First-principles data

trigonal Mg₅Te₄S [#156] was studied in r2SCAN+rVV10 and r2SCAN, where its strongest Raman line equals 241 cm-1, its strongest Raman line percent of area equals 25, its strongest Raman line efficiency equals 63 ×10⁻⁹ per cm per sr, its total Raman efficiency equals 260 ×10⁻⁹ per cm per sr and its mean electronic permittivity equals 4.80.
orthorhombic CaP₆N₁₂H₄ [#64] was studied in r²SCAN, where its strongest Raman line equals 3407 cm-1, its strongest Raman line percent of area equals 20, its strongest Raman line efficiency equals 100 ×10⁻⁹ per cm per sr, its total Raman efficiency equals 510 ×10⁻⁹ per cm per sr and its mean electronic permittivity equals 3.70.